First-principles data

formula, method, remark, result, lab value
orthorhombic PtGe2(101) on cubic BaO(100), r2SCAN+rVV10 with HSE06 band edges, this method failed a lab check: a barrier's change between two metals on one substrate, electron barrier 0.943 eV; hole barrier 2.28 eV, -
Fm-3m Cu(100) on P-4m2 HgCdTe2(001) [zincblende (100)], r2SCAN+rVV10 with HSE06 band edges, this method failed a lab check: a barrier's change between two metals on one substrate, electron barrier -0.258 eV; hole barrier 0.691 eV, -
ML PtTe2/Ir(111), r2SCAN+rVV10 with HSE06 band edges, "this method failed a lab check: a barrier's change between two contacts, against spectra", electron barrier 1.02 eV; hole barrier -0.369 eV, -
"cubic TiN(100) on rhombohedral InSe(0001), coincidence cell 2", r2SCAN+rVV10 with HSE06 band edges, this method failed a lab check: a barrier's change between two metals on one substrate, electron barrier -0.444 eV; hole barrier 1.57 eV, -
P63/mmc VP(10-10) on I4/mmm Rb2HgO2(001), r2SCAN+rVV10 with HSE06 band edges, this method failed a lab check: a barrier's change between two metals on one substrate, electron barrier 2.66 eV; hole barrier 0.736 eV, -
TaN(10-10) (P-6m2) on orthorhombic PtF4(100), r2SCAN+rVV10 with HSE06 band edges, this method failed a lab check: a barrier's change between two metals on one substrate, electron barrier 1.08 eV; hole barrier 2.22 eV, -
Cu on In2AsP(001), r2SCAN with HSE06 band edges, this method failed a lab check: a barrier's change between two contacts on one III–V crystal; this method failed a lab check: a barrier's change between two nitrides or other such compounds on Si or Ge, electron barrier -0.000389 eV; hole barrier 0.751 eV, -
InAlAs2(001) covered by Ir, r2SCAN with HSE06 band edges, this method failed a lab check: a barrier's change between two contacts on one III–V crystal; this method failed a lab check: a barrier's change between two nitrides or other such compounds on Si or Ge, electron barrier 0.338 eV; hole barrier 1.02 eV, -
a-Sc0.9Sr0.1O1.45 deposited on 4H-SiC, r2SCAN with hybrid band edges, a learned potential made the glass; this method failed a lab check: barrier for electrons, electron barrier 0.581 eV, -
body-centered cubic Ra(110) on cubic BaSnO3(110), r2SCAN+rVV10 with HSE06 band edges, this method failed a lab check: a barrier's change between two metals on one substrate, electron barrier -0.842 eV; hole barrier 3.43 eV, -
P6/mmm MgB2(0001) on P21/m Bi2In4S9(001), r2SCAN+rVV10 with HSE06 band edges, this method failed a lab check: a barrier's change between two metals on one substrate, electron barrier 0.0785 eV; hole barrier 2.23 eV, -
cubic Fe(110) on tetragonal Ga2AsP(100) [zincblende (110)], r2SCAN+rVV10 with HSE06 band edges, this method failed a lab check: a barrier's change between two metals on one substrate, electron barrier 0.827 eV; hole barrier 0.932 eV, -
face-centered cubic Au(100) on stannite-type Ag2ZnSnS4(001), r2SCAN+rVV10 with HSE06 band edges, this method failed a lab check: a barrier's change between two metals on one substrate, electron barrier 0.451 eV; hole barrier 0.873 eV, -
Ho on ZnTe(001), r2SCAN with HSE06 band edges, this method failed a lab check: a barrier's change between two contacts on one III–V crystal; this method failed a lab check: a barrier's change between two nitrides or other such compounds on Si or Ge; 4f levels left out, electron barrier 0.624 eV; hole barrier 1.34 eV, -
Sn(100)/fluorite-type CaF2(110) interface, r2SCAN+rVV10 with HSE06 band edges, -, electron barrier 4.48 eV, -
ML GaSe/In(001), r2SCAN+rVV10 with HSE06 band edges, "this method failed a lab check: a barrier's change between two contacts, against spectra", electron barrier 0.695 eV; hole barrier 2.29 eV, -
face-centered cubic Rh(111) on cubic AlAs(111)A, r2SCAN+rVV10 with HSE06 band edges, this method failed a lab check: a barrier's change between two metals on one substrate, electron barrier 1.12 eV; hole barrier 0.861 eV, -
ML MoSi2N4/Cd(10-10), r2SCAN+rVV10 with HSE06 band edges, "this method failed a lab check: a barrier's change between two contacts, against spectra", electron barrier 0.336 eV; hole barrier 2.04 eV, -
trigonal Ag2F(01-11) on cubic SrN2O6(110), r2SCAN+rVV10 with HSE06 band edges, this method failed a lab check: a barrier's change between two metals on one substrate, electron barrier 1.64 eV; hole barrier 4.14 eV, -
hexagonal Mo2GaC(0001) on hexagonal SrAgP(10-10), r2SCAN+rVV10 with HSE06 band edges, this method failed a lab check: a barrier's change between two metals on one substrate, electron barrier 0.936 eV; hole barrier 0.00704 eV, -
Ga2AsP(001) covered by Nb, r2SCAN with HSE06 band edges, this method failed a lab check: a barrier's change between two contacts on one III–V crystal; this method failed a lab check: a barrier's change between two nitrides or other such compounds on Si or Ge, electron barrier 1.07 eV; hole barrier 0.738 eV, -
Pt(111) on Ta2O5(111) (B-type pentoxide structure), r2SCAN+rVV10 with HSE06 band edges, -, electron barrier 1.88 eV, "Pt on Ta2O5: Schottky barrier for electrons 0.7 eV (film, in Pt/Ta2O5/HfO2-x/Ti memristor stack)"
cubic Ca(111) on zircon-type HfSiO4(100), r2SCAN+rVV10 with HSE06 band edges, this method failed a lab check: a barrier's change between two metals on one substrate, electron barrier 1.71 eV; hole barrier 5.58 eV, -
orthorhombic ScGe(010) on tetragonal PdSe(001), r2SCAN+rVV10 with HSE06 band edges, this method failed a lab check: a barrier's change between two metals on one substrate, electron barrier 0.0919 eV; hole barrier 0.816 eV, -